Calculated properties

r2SCAN+rVV10 gives polar orthorhombic (Pca21) Hf0.5Zr0.5O2 with Sc on 6.25% of the cation sites and H on 3.12% of the anion sites (stress-free, one quasi-random Hf15Zr15Sc2O62H2 cell, single domain, axis 1 the long one and 3 along the polarization as counted from fluorite) a clamped-ion piezoelectric constant e33 of 0.61 C m⁻², an ion-relaxation contribution to e33 of -1.96 C m⁻² and a clamped-ion elastic stiffness C33 of 431 GPa. r2SCAN+rVV10 gives polar Pca2₁ HfO2 with cation-site fractions of 12.5% Y and 6.25% W (0 GPa, Hf26Y4W2O64 quasirandom supercell, single configuration, single domain, 1-axis on the long axis, 3-axis on the polarization vector as defined from cubic fluorite) a clamped-ion piezoelectric constant e33 of 0.59 C m⁻², an ion-relaxation contribution to e33 of -2.25 C m⁻² and a clamped-ion elastic stiffness C33 of 443 GPa. r2SCAN+rVV10 predicts that Gd,Si-codoped polar orthorhombic (Pca2_1) Hf0.5Zr0.5O2 with Gd on 12.5% and Si on 6.25% of the cation sites and compensating vacancies on 3.12% of the O sites (0 GPa, Hf13Zr13Gd4Si2O62 quasirandom supercell, single configuration, single domain, 1-axis on the long axis, 3-axis on the polarization vector as defined from cubic fluorite) (remark: a more distorted form of the stress-free polar phase is lower) has a clamped-ion piezoelectric constant e33 of 0.49 C m⁻², an ion-relaxation contribution to e33 of -1.59 C m⁻² and a clamped-ion elastic stiffness C33 of 425 GPa.